Calculated properties

Task: estimate the HSE06 result for interstitial H in the near-interface region of the Al2O3/In0.5Ga0.5As(110) system (0.1 Å into the In0.5Ga0.5As from interface 2, the lower (110) face of In0.5Ga0.5As against Al2O3, bonded to 1 As at charge +1, bonded to 1 Ga at charge -1) (remark: one site in one model; shallow levels aren't counted; its depth differs with its charge).
Answer: lowest-energy charge state over the entire In0.5Ga0.5As bandgap 1 e